With DD-PBE0 on HSE06 geometries, we obtain for Hᵢ in zinc-blende SiGe (an ordered alloy, charge 0, spin 1/2, about C3v symmetry, nucleus: Ge with 4 Si at 2.41 to 2.75 Å, with the most spin) (remark: this charge is never the stable one; probably depends on the cell's size; sensitive to the k-mesh; the isotropic part lacks core polarization) a ⁷³Ge Fermi contact hyperfine interaction of -37.5 MHz and a ⁷³Ge anisotropic hf coupling A_aniso (A∥ = A_iso + 2A_aniso) of -6.91 MHz. Calculations on a suspended (110)-oriented film, 3.03 nm in thickness, of intermetallic Al₃Sc in Pm3̄m (21 atomic layers, both faces Al-terminated, 300 K, current along [001], by projection on atomic spheres) with r²SCAN yield a fraction of the ballistic conductance carried by surface states (more than 75% of their weight within 5 Å of the surface) of 11 %. With r2SCAN with half a core hole, we obtain for an O atom (neighbours In at 2.07 Å (which has 6 O), In at 2.10 Å (5 O), In at 2.18 Å (5 O)) in amorphous phase of InGaZnO₄ (3 K/ps quench) (defect-free, quenched sample 2, 1 eV broadening, energy scale calibrated to ZnO's measured peak) (remark: such values missed their lab check; a learned potential made the glass) an O K-edge absorption threshold (taken at a cross-section of 0.25 Mb) of 531.39 eV, a spectral centroid E_c of the oxygen K-edge absorption in the range 528 to 548 eV of 537.97 eV, a location of the 1st of 3 maxima in the O K-edge absorption cross-section of 533.3 eV, an O K-edge photoabsorption peak location (no. 2 of 3) of 535.7 eV and an E_peak (O K-edge absorption, peak 3 of 3) of 537.2 eV. Calculations on 3C-SiC (F-43m) with Ge on 3.12% of the C sites (1.5×10²¹ cm⁻³) (periodic array of neutral dopants, at the undoped r2SCAN lattice, no spin-orbit coupling) with r²SCAN (remark: not checked against measurements) yield a conduction band edge shift ΔE_c on doping (lowest split level) of -0.204 eV, an unfolding weight of the lowest-energy CBM sublevel of 32 %, an energy shift on doping of the second-lowest component of the split conduction band minimum of 0.068 eV and a spectral weight of the second-lowest sublevel of the split CBM of 66 %. With optB88-vdW//rev-vdW-DF2, we obtain for Mo((CH₃)₃CN)(NH)* dissociation to Mo(NH)* + (CH₃)₃CN* on β-Mo₂N(001) (Mo/N-terminated) (remark: the same calculation in rev-vdW-DF2 missed its lab check; the program warned about an electronic state; only an estimate, as no saddle converged) a transition-state energy relative to the adsorbed reactant of 1.40 eV. With r²SCAN, we obtain for the C_Si-P_Si complex in β-Si₃N₄ (charge -3) (remark: such values missed their lab check) a ΔE_B(Si 2p) w.r.t. perfect bulk (initial-state approx., 1 atom, 2.6 Å from defect center) of -1.76 eV, a ΔE_B(N 1s) w.r.t. perfect bulk (initial-state approx., 1 atom, 2.9 Å from defect center) of -3.80 eV, a ΔE_B(Si 2p) w.r.t. perfect bulk (initial-state approx., 1 atom, 3.0 Å from defect center) of -1.30 eV, a ΔE_B(N 1s) w.r.t. perfect bulk (initial-state approx., 1 atom, 3.2 Å from defect center) of -1.61 eV, a ΔE_B(Si 2p) w.r.t. perfect bulk (initial-state approx., 1 atom, 3.3 Å from defect center) of -1.81 eV and a ΔE_B(Si 2p) w.r.t. perfect bulk (initial-state approx., 1 atom, 3.4 Å from defect center) of -1.14 eV. Calculations on TiO₂ in the rutile structure with Ti partially replaced by Er and Ta (1 and 1, respectively, in 8 formula units) (lowest arrangement found, stress-free, space group Cm, the ideal rutile cell's axes a ≤ b) with PBEsol on r2SCAN+rVV10 geometries (remark: not checked against measurements) yield a site-averaged aa component of the Ti Born effective charge tensor of 5.76 e, an average Z*_bb(Ti) of 5.76 e, a mean titanium Born dynamical charge along c of 6.89 e, a site-averaged aa component of the Er Born effective charge tensor of 4.32 e, an average Z*_bb(Er) of 4.32 e and a mean erbium Born dynamical charge along c of 5.27 e. With HSE06 on r2SCAN geometries, we obtain for an O atom (bonded to 1 In, 1 Ga and 2 Zn at 1.86 to 2.35 Å) in amorphous In-Ga-Zn oxide (In:Ga:Zn = 1:3:6) (defect-free, quenched sample 1) (remark: such values missed their lab check; a learned potential made the glass) a ¹⁷O C_Q of -2.97 MHz.